Calculated properties

| formula | symmetry | theory | result | experiment |
|---|---|---|---|---|
| BaSi2-type strontium digermanide | - | r²SCAN | crystallographic density D<sub>x</sub> 4.77 g/cm3; energy relative to the most stable decomposition products 17 meV/atom; E<sub>coh</sub> per atom 3.74 eV atom⁻¹ | - |
| NbCo2Ni | R-3m | r²SCAN | crystallographic density D<sub>x</sub> 9.41 g/cm3; energy relative to the most stable decomposition products 14 meV/atom; E<sub>coh</sub> per atom 5.26 eV atom⁻¹; density of states at the Fermi level 0.48 per eV per atom | - |
| ScSn | Fm-3m | r²SCAN | crystallographic density D<sub>x</sub> 5.28 g/cm3; E<sub>coh</sub> per atom 4.02 eV atom⁻¹; density of states at the Fermi level 0.911 per eV per atom | - |
| Li<sub>8</sub>TaNb<sub>7</sub>O<sub>24</sub> | R3 | r²SCAN | crystallographic density D<sub>x</sub> 4.99 g/cm3; energy relative to the most stable decomposition products 0 meV/atom; E<sub>coh</sub> per atom 6.16 eV atom⁻¹ | - |
| ScTiCo2 | Fm-3m | r²SCAN | crystallographic density D<sub>x</sub> 6.10 g/cm3; energy relative to the most stable decomposition products 33 meV/atom; E<sub>coh</sub> per atom 4.88 eV atom⁻¹; density of states at the Fermi level 0.36 per eV per atom | - |
| ZnV<sub>2</sub>S<sub>4</sub> | Fd-3m | r²SCAN | crystallographic density D<sub>x</sub> 3.86 g/cm3; energy relative to the most stable decomposition products 28 meV/atom; E<sub>coh</sub> per atom 4.37 eV atom⁻¹ | - |
| normal spinel magnesium aluminum oxide | - | SCAN | crystallographic density D<sub>x</sub> 3.61 g/cm3 | density = 3.6 g/cm³ (spinel, 296 K) |
| zinc-blende BePo | F-43m | r²SCAN | crystallographic density D<sub>x</sub> 7.16 g/cm3; energy relative to the most stable decomposition products -115 meV/atom; E<sub>coh</sub> per atom 3.11 eV atom⁻¹ | density = 7.3 g/cm³ (sphalerite) |
| alpha-Sr2CrO4 | I4/mmm | r2SCAN+U | crystallographic density D<sub>x</sub> 5.29 g/cm3; energy relative to the most stable decomposition products 8 meV/atom | - |
| Ba3Si4P6 | P21/m | r²SCAN | crystallographic density D<sub>x</sub> 3.72 g/cm3; energy relative to the most stable decomposition products -2 meV/atom; E<sub>coh</sub> per atom 4.29 eV atom⁻¹ | - |
| Mn<sub>5</sub>Ga<sub>3</sub> | P4/mmm | r²SCAN | crystallographic density D<sub>x</sub> 7.15 g/cm3; energy relative to the most stable decomposition products 12 meV/atom; E<sub>coh</sub> per atom 3.27 eV atom⁻¹; density of states at the Fermi level 0.55 per eV per atom | - |
| Y<sub>2</sub>O<sub>2</sub>(O<sub>2</sub>) | C2/m | PBEsol | crystallographic density D<sub>x</sub> 5.30 g/cm3; energy relative to the most stable decomposition products 3 meV/atom | - |